4H-SiC(0001)/Al$_{2}$O$_{3}$ interface structure, Al atom (bonded to 4 O at 1.80 to 1.98 Å and 1 Al at 2.71 Å; 1.5 Å from the defect's centre; 1.5 Å into the amorphous Al2O3 from the interface at the C face (000-1) of 4H-SiC) at an O vacancy (charge 0; 2.1 Å into the amorphous Al2O3 from the interface at the C face (000-1) of 4H-SiC) in a stack | HSE06 ΔSCF (remark: atoms' shifts narrowly missed their lab check; one small model of the interface; the frozen core made Al's shifts 12% off in test molecules) | E$_{B}$ − ⟨E$_{B}$⟩ for Al 2p (average taken inside the amorphous Al$_{2}$O$_{3}$ without the defect): -1.30 eV
surface-hydroxylated (0001) α-Al$_{2}$O$_{3}$ (areal density of bridging OH = 15.3 nm⁻²), surface O atom (bonded to 2 Al, and to W of the adsorbate; accepting an H bond from O; level with the adsorbate-free surface's top heavy atom) beside the adsorbed product of the step O-WCl4* + H2O → O-WCl3(OH)* + HCl (earlier: WCl5 binds at O-H and loses Cl as HCl), coverage 0.73 × 10¹⁴ cm⁻² | HSE06 ΔSCF on r2SCAN+rVV10 geometries (remark: its lab check passed, but had no case like this; the product may have lower forms) | O 1s core ionization energy (relative to the vacuum level of the surface with no adsorbate, calibrated using one experimental peak): 534.48 eV | E$_{B}$(O 1s) − E$_{B}$(substrate O 1s): 0.33 eV
4H-silicon carbide, chlorine dopant on a carbon site paired with a phosphorus dopant on a silicon site, 4H polytype, charge -1, spin 1/2, on the hexagonal site of C and the quasi-cubic site of Si, about C1 symmetry, nucleus: C with 4 Si at 1.84 to 1.89 Å, 1.84 Å from the atom with the most spin | r2SCAN on HSE06 geometries (remark: rough, as it's sensitive to the k-mesh; in a test radical the isotropic part was over 25% off the all-electron value) | isotropic ¹³C hyperfine coupling constant: 26.2 MHz | axial component b of the carbon-13 hyperfine tensor (A∥ = a + 2b): 2.94 MHz
excess nitrogen atom in a-Mo$_{2}$C, average over simulation cells, without tunneling correction | r2SCAN + harmonic transition-state theory (remark: not checked against measurements; a saddle's energy may be too low, if the glass itself settled; a most stable site has a host atom moved to another place, and a lower one may have been missed; a cell of the glass isn't fully settled; the settled glass's own saddles weren't calculated, which makes the barrier unsure; mostly host atoms move at a saddle, so the prefactor is poor; for H in metallic glasses such barriers are mostly above the measured ones; a learned potential made the glass; may be off by several orders of magnitude) | base-10 logarithm of the diffusivity in m²/s at 25 °C: -47.8 | base-10 logarithm of the diffusivity in m²/s at 100 °C: -39.5 | base-10 logarithm of the diffusivity in m²/s at 400 °C: -24.9
α-niobium dioxide (I4$_{1}$/a), hydrogen dopant on an oxygen site, 16f Wyckoff site, 3 Nb neighbours, mean distance 2.04 Å | HSE06 hybrid DFT (remark: a lower state may be missing; may be too shallow; a charge may not be stable; this method missed its lab check) | (0/-1) thermodynamic transition level below the conduction band edge: 0.15 eV
orthorhombic PZO, molybdenum dopant on a zirconium site | HSE06 hybrid DFT (remark: a charge may not be stable; a further charge may be stable) | lowest stable charge state q: -3 e
tantalum (Im$\bar{3}$m), random distribution of Zn on the Ta sublattice, 6.0 defects per 100 lattice sites | DFT (PBEsol) | RMS atomic displacement from lattice sites: 0.04 angstrom | maximum principal strain relative to the perfect crystal at equal volume, in any cell, ±2 percentage points: 0.4 %
wurtzite BeO (P63mc), vacancy of O, net spin 0 μB at charge 0 and 1 μB at charge -1 | r2SCAN meta-GGA (remark: one charge is never the lowest (negative U); such energies were too low in their lab check) | optical ionization energy (vertical) for electron detrapping from charge -1: 2.49 eV | classical (Franck-Condon) emission energy for radiative hole capture at charge -1: 6.07 eV
gas-phase ligand exchange Pt(CH3)3Cp + GeH4 → PtH(CH3)2Cp + GeH3CH3 | transition-state theory with Eckart tunneling on ωB97M-V//ωB97X-D3(BJ) (remark: not checked against measurements; part of the path wasn't followed, so the barrier may be higher) | log10 rate constant (cm3 molecule-1 s-1, 100 °C, high-P limit): -37.5 | log10 rate constant (cm3 molecule-1 s-1, 200 °C, high-P limit): -32.5 | log10 rate constant (cm3 molecule-1 s-1, 300 °C, high-P limit): -29.3 | log10 rate constant (cm3 molecule-1 s-1, 400 °C, high-P limit): -26.9
dissociation of adsorbed CH$_{3}$CH$_{2}$I into CH$_{3}$CHI* and H* on Ru(0001) bearing 2.9 trimethylenemethane per nm², 1.02 nm² cell, tmm: trimethylenemethane | r2SCAN+rVV10//rev-vdW-DF2 (remark: not checked against measurements) | reaction energy with each species adsorbed separately: 0.04 eV
α-quartz SiO2(0001) with 9.7 geminal silanols per nm², etch step (*O)SiF3 + HCl(g) + NH3(g) → *OH + NH3(g) + SiClF3(g) (HCl breaking the last Si-O back bond, with NH3 as the proton's relay; once the site has reacted with 1 HF), 1.44 nm² cell | rev-vdW-DF2//r2SCAN+rVV10 (remark: not checked against measurements) | net energy change from isolated reactants to isolated products: 0.16 eV | reaction energy before product desorption (relative to isolated reactants): -0.30 eV | ΔE$_{des}$ for removal of both gas-phase products: 0.46 eV
MFM capacitor at V = 0 (film: Pca21 Hf$_{0.5}$Zr$_{0.5}$O$_{2}$ (001), both electrodes: W (110)), 8 cation monolayers, chemically ordered alloy, epitaxially strained bcc W, ideal abrupt monodomain, nonpolar reference cubic fluorite, P up from the bottom to the top electrode, single interstitial H between cation planes 4 and 5 (from the bottom), one per 79 Å² of cell area, charge-neutral, planes counted from the interface P points away from (the bottom) | r2SCAN+rVV10 (remark: not checked against measurements) | layer-resolved out-of-plane cation–anion polar shift (cation layer 2): 0.26 angstrom | layer-resolved out-of-plane cation–anion polar shift (cation layer 3): 0.27 angstrom | layer-resolved out-of-plane cation–anion polar shift (cation layer 4): 0.29 angstrom | layer-resolved out-of-plane cation–anion polar shift (cation layer 5): 0.35 angstrom | layer-resolved out-of-plane cation–anion polar shift (cation layer 6): 0.35 angstrom | layer-resolved out-of-plane cation–anion polar shift (cation layer 7): 0.35 angstrom
gas-phase oxidative addition Rh(C$_{2}$H$_{4}$)(acac) + HBr → RhH(C$_{2}$H$_{4}$)(acac)Br, acac: acetylacetonate | collision theory for hard spheres 5 Å across (remark: not checked against measurements; no saddle was found, and the real rate may be far lower; may be far slower at low pressure) | upper-bound log₁₀[k$_{∞}$(100 °C)/(cm³ molec⁻¹ s⁻¹)]: -9.5 | upper-bound log₁₀[k$_{∞}$(200 °C)/(cm³ molec⁻¹ s⁻¹)]: -9.5 | upper-bound log₁₀[k$_{∞}$(300 °C)/(cm³ molec⁻¹ s⁻¹)]: -9.5 | upper-bound log₁₀[k$_{∞}$(400 °C)/(cm³ molec⁻¹ s⁻¹)]: -9.4
monoclinic zirconium dioxide (P2$_{1}$/c), calcium dopant on a zirconium site paired with an oxygen vacancy, q = -1, S = 1/2, 3-fold coordinated O site with a mean Zr–O distance of 2.09 Å, approximate C1 symmetry | DD-PBE0 on HSE06 geometries | total net spin on calcium atoms: 0.11 electrons | total net spin on oxygen atoms: 0.28 electrons | total net spin on zirconium atoms: 0.61 electrons
(2×2) fcc-hollow O adlayer (0.25 ML) on Ir(111) with a further 11.8 F per nm² adsorbed, removal of one surface atom as IrF4(g), surface area of 1.02 nm² per cell | r2SCAN+rVV10 (remark: not checked against measurements; a rebuilt layer, which a real surface needn't reach; an upper bound; r2SCAN+rVV10's magnetism here may be an artefact) | E$_{removal}$ (easiest site found, any ligands from the surface): 2.15 eV
fourth intermediate in the aqueous cleavage of the Si-N bond of Si(NHSiH3)2(NH2)-NHSiH3 (a cluster model of silicon nitride) by HF2⁻, 3 further explicit waters, etchant at 1 mol/L, associative path; at this point: adduct | ωB97M-V/SMD//B3LYP-D4 | Wiberg bond index of the Si–N bond to the leaving group: 0.41 | IAO charge on the central Si atom: 1.74 e | IAO charge on the leaving N: -0.95 e | Wiberg index of the Si–F bond just formed: 0.45
silicon, fluorine in an interstitial position paired with oxygen in an interstitial position, total magnetic moment 0 μB for q = +1 and 1 μB for q = 0 | HISS (remark: one charge is never the lowest (negative U); from an extrapolated curve; such values missed their lab check) | ΔE$_{rel}$ at q = 0, initial geometry q = +1: 0.32 eV | Huang–Rhys factor for lattice relaxation after the charge-state change +1 → 0, evaluated in charge state 0: 15
gaseous BCl, name: boron monochloride | binary-encounter-Bethe (BEB) theory on G0W0 levels//ωB97X-D3(BJ) (remark: not checked against measurements) | electron ionization (EI) cross-section peak energy: 67 eV
reaction NiCp(NO)* → Ni(cyclo[CCHCHCHCH])(NO)* + H* on Al/Ni-terminated NiAl(110) precovered with 10.7 H per nm², in-plane cell area 0.94 nm² | harmonic transition-state theory on r2SCAN+rVV10//rev-vdW-DF2 (remark: the same calculation in rev-vdW-DF2 missed its lab check on clean surfaces' barriers; the layer rearranges into a higher form than its reference, and a lower one may exist; the barrier may be too high, as the path starts above the reactants' lowest state; may be too fast, as any rise to the separated fragments isn't counted) | log10 of the forward rate constant in s⁻¹ at 200 °C: -9.9 | log10 of the forward rate constant in s⁻¹ at 300 °C: -6.1 | log10 of the forward rate constant in s⁻¹ at 400 °C: -3.4
H2 adsorbed on Rh(211) precovered with 5.6 Cl per nm², 1.07 nm² cell | r2SCAN+rVV10//rev-vdW-DF2 (remark: the same calculation in rev-vdW-DF2 missed its lab check on clean surfaces; it may split as it lands; the slab's lower magnetic state isn't used) | change in E$_{ads}$ with respect to the pristine surface (positive = less strongly bound): 0.31 eV
second intermediate in the aqueous cleavage of the Si-O bond of SiF3-OSn(OH)3 (a cluster model of a silicate of Sn) by HF with H3O⁺, 3 further explicit waters, etchant at 1 mol/L, its parts already together, associative path; at this point: adduct | ωB97M-V/SMD//B3LYP-D4 | Wiberg bond index of the Si–O bond to the leaving group: 0.61 | IAO charge on the central Si atom: 2.07 e | IAO charge on the leaving O: -0.86 e
MgZnSe$_{2}$ (P$\bar{4}$m2), hafnium dopant on a zinc site, chemically ordered alloy | G0W0@r2SCAN + r2SCAN+rVV10 relaxation energies (remark: spin-orbit coupling matters here, and is left out; less sure for a partly filled d or f shell; the host's gap may be too narrow; not converged with the cell's size; not checked against measurements) | (+2/+1) thermodynamic transition level above the valence band edge: 2.39 eV | (+1/0) thermodynamic transition level above the valence band edge: 2.96 eV
homogeneous gas reaction in which SiH$_{2}$ClCH$_{3}$ and SiH$_{4}$ swap ligands to yield SiH$_{3}$Cl and SiH$_{3}$CH$_{3}$ | transition-state theory with Eckart tunneling on PW6B95-D3(BJ)//ωB97X-D3(BJ) (remark: not checked against measurements) | log10 rate constant (cm3 molecule-1 s-1, 100 °C, high-P limit): -50.3 | log10 rate constant (cm3 molecule-1 s-1, 200 °C, high-P limit): -42.6 | log10 rate constant (cm3 molecule-1 s-1, 300 °C, high-P limit): -37.5 | log10 rate constant (cm3 molecule-1 s-1, 400 °C, high-P limit): -33.9
cleavage of the Si–O bond by aqueous HF$_{2}$⁻ in the Si(OSiH$_{3}$)F$_{2}$-OSiH$_{3}$ cluster model of SiO$_{2}$, plus 2 explicit H2O, etchant conc. 1 M, proceeding associatively | ωB97M-V/SMD//B3LYP-D4 (remark: this method missed its lab check) | Δ‡G at 25 °C (greatest increase from the reactants or any preceding local minimum): 25.6 kJ mol⁻¹ | log10 of the Eyring rate constant per bond (s⁻¹) at 25 °C and 1 M etchant: 8.3 | dilute-limit log k at 25 °C (k = second-order Eyring rate constant per bond in M⁻¹ s⁻¹): 8.3